CCSD(T)//ωB97X-D3(BJ) gives bond scission in a free MoH(CO)<sub>2</sub> molecule to form MoH(CO) and CO (remark: not checked against measurements; some of this molecule's thresholds have a large triples correction) a BDE(0 K) of 1.70 eV.
DLPNO-CCSD(T)/CBS//B3LYP-D4 plus ωB97M-V/SMD solvation predicts that the aqueous cleavage of the Si-Si bond of SiH(NH2)2-SiH3 (a cluster model of silicon-rich nitride) by HF2⁻ (with 3 extra explicit water molecules and 1 M etchant, via an associative route) (remark: this method missed its lab check; in ωB97M-V/SMD it lies below a neighboring minimum, so is no barrier from that side) has a Gibbs free energy change at 25 °C from the separated reactants to transition state 1 (Si-F bond-forming step) of 39.8 kJ/mol.
HSE06 on r2SCAN geometries gives an In atom (neighbours O at 2.13, 2.15, 2.16, 2.16, 2.17 and 2.60 Å; nearest metal Ga at 2.97 Å; 4.24 Å from the defect) at an O vacancy (charge +1; the missing O was bonded to 2 In and 1 Ga; nearest metals Ga at 1.8 Å, In at 2.1 Å, In at 2.7 Å, In at 2.9 Å and In at 3.7 Å) in amorphous In-Ga oxide (In:Ga = 3:1) (remark: not checked against measurements; a learned potential made the glass; this method's Ga and In couplings were 30 to 70% too small in two measured radicals; the isotropic part lacks core polarization; this form is never the stable one in HSE06) an A<sub>iso</sub>(¹¹⁵In) of 62.7 MHz, a smallest-magnitude principal value of the ¹¹⁵In hyperfine tensor of 61.2 MHz, an A<sub>mid</sub>(¹¹⁵In) (hyperfine principal value of intermediate magnitude) of 61.3 MHz and a ¹¹⁵In hyperfine coupling tensor principal component (largest in magnitude) of 65.5 MHz.
ωB97M-V without VV10//ωB97X-D3(BJ) gives gaseous IrCp(PF3) (name: (cyclopentadienyl)(trifluorophosphine)iridium) (remark: a ground state's spin is unsure) a permanent electric dipole moment of 3.15 D.
B2GP-PLYP-D3(BJ)//ωB97X-D3(BJ) predicts that F atom loss from gaseous OsOF<sub>3</sub> to form OsOF<sub>2</sub> (remark: not checked against measurements) has a BDE(0 K) of 3.50 eV.
HSE gives the complex formed by a carbon dopant on an oxygen site and an oxygen vacancy defect in α-Al<sub>2</sub>O<sub>3</sub> (charge +1, spin 1/2, about C1 symmetry, nucleus: O with 4 Al at 1.86 to 1.99 Å, 2.67 Å from the atom with the most spin) an atomic p spin population ρ<sub>p</sub> (PAW sphere) of 0.024 electrons.
ωB97M-V without VV10//ωB97X-D3(BJ) predicts that gaseous AgCl(CNMe) (name: chloro(methyl isocyanide)silver) (remark: not checked against measurements) has a mean static electronic polarisability of 11.4 Å3.
LDA + Kubo-Greenwood on PBEsol geometries gives randomly located silicon vacancy defects (V_Si) in HfSi<sub>2</sub> [Cmcm] (c = 5.9/100 per lattice site, or 9% relative to Si sites only, static ions, directional average) (remark: not checked against measurements) an electrical resistivity in the T → 0 limit of 173 μΩ·cm and a residual electrical resistivity normalized by defect concentration of 29 μΩ cm per % of sites.